Simulation summary

Experimentally, CaAl2O4 (P21/c) has a formation enthalpy of -2323 kJ/mol (298 K). At the r2SCAN level, CaAl2O4 in No. 63 shows an enthalpy of formation of -3.24 eV/atom.

According to r2SCAN+rVV10, HfSn2O6 in No. 60 has an enthalpy of formation of -2.56 eV/atom.

According to r2SCAN+U+rVV10, CoSbO3 in No. 129 has an enthalpy of formation of -1.22 eV/atom.

At the r2SCAN+rVV10 level, SrGa2BiAs in No. 12 shows an enthalpy of formation of -0.57 eV/atom.

At the r2SCAN+rVV10 level, GaSn4Sb in No. 186 shows an enthalpy of formation of -0.02 eV/atom.

According to r2SCAN, NiGe4 in No. 139 has an enthalpy of formation of 0.14 eV/atom.

According to r2SCAN+rVV10, MgW2CoP4 in No. 160 has an enthalpy of formation of -0.46 eV/atom.

According to r2SCAN, Fe3Pt in No. 223 has an enthalpy of formation of -0.21 eV/atom.

At the r2SCAN+rVV10 level, In2SnO4 in No. 19 shows an enthalpy of formation of -1.67 eV/atom.

According to r2SCAN, Ba2SiSb6 in C2/m has an enthalpy of formation of -0.41 eV/atom.

According to r2SCAN, Ba4Sc3O10 in I4/mmm has an enthalpy of formation of -3.03 eV/atom.

At the r2SCAN level, Y2BeSi2 in No. 25 shows an enthalpy of formation of -0.77 eV/atom.